DFT results

The (110) facet of tetragonal CGeSi (space group #109) (7.1 Å slab) was studied in mBEEF, where its EA equals 5.0 eV.
Within SevenNet-0 (machine-learned potential), a P dopant on a N site (P_N) (next to 3 Al and 1 Sc) in hexagonal AlGaN3Sc (space group #186) (substitution level 1/18) is found to have an energy of substitution of 1.9 eV.